{"compound": "AlBN₂", "space_group": "Pm", "system": "-1.5% (100) biaxial strain", "method": "HSE06 hybrid DFT", "calculated energy gap [eV]": 2.6}
{"compound": "HfPdCuSi₂", "space_group": "I-4m2", "method": "HSE06 hybrid DFT", "bulk modulus B_0 [GPa]": 168}
{"compound": "AuInS2", "space_group": "R-3m", "system": "+1% uniaxial strain along [0001]", "method": "r2SCAN meta-GGA", "strain energy E_s [meV per atom]": 1.490, "uniaxial tensile stress (negative in compression) [GPa]": 2.003}
{"compound": "Hf₄Al", "space_group": "I4/m", "method": "DFT (PBEsol)", "resistivity ρ at 300 K [μΩ·cm]": 83}
{"compound": "zinc-blende GaSb", "space_group": "F-43m", "method": "r2SCAN meta-GGA", "average κ_L at 300 K [W/m·K]": 38.06, "average κ_L at 300 K (isotopically pure) [W/m·K]": 39.05, "measured": "thermal conductivity = 0.33 W/(cm K), or 33 W/(m K) (zincblende)"}
{"compound": "scheelite-type BaMoO4", "space_group": "I41/a", "system": "-1.5% biaxial strain in the (001) plane", "method": "TPSSh", "calculated energy gap [eV]": 5.1, "measured": "unstrained BaMoO4 (scheelite, I41/a): optical gap = 4.47 eV (powder, ball-milled 30 min at 850 rpm, crystallite size 27 nm, UV-Vis absorption)"}
{"compound": "K₃NaZn₂Se₄", "space_group": "Cm", "method": "PET-MAD-S 1.6 (machine-learned potential)", "lowest zone-center optical phonon frequency (negative if imaginary) [cm-1]": 60.53}
{"compound": "Co₆CuRuAl₄", "space_group": "I4mm", "method": "HSE06 hybrid DFT", "remark": "doubtful: it relaxed to a cell whose proportions differ from the given one's by over 8%", "total magnetic moment per atom [Bohr magnetons per atom]": 0.9}